Computed values

the Ba-Mg compound Ba5Mg in P-62m was studied in PBEsol, where its frequency of the lowest Γ-point optical mode (negative values denote imaginary frequencies) equals 37.54 cm⁻¹.